| compound | space group | functional | result |
|---|---|---|---|
| CaWN3 | C2/m | r²SCAN | heat of formation -0.80 eV atom⁻¹ |
| inverse spinel MgGa2O4 | Imma | HSE | magnetic moment per atom 0.00 μB/atom |
| Pb5Bi2Te8 | P-3m1 | HSE | calculated E_gap 0.99 eV |
| Gd3YO6 | R-3 | an estimate of Ce³⁺'s light (r2SCAN+U ΔSCF and a learned potential's force constants) | estimated ΔE_Stokes(Ce³⁺) 0.30 eV; estimated PL linewidth of each Ce(III) doublet component at T = 300 K 238 meV |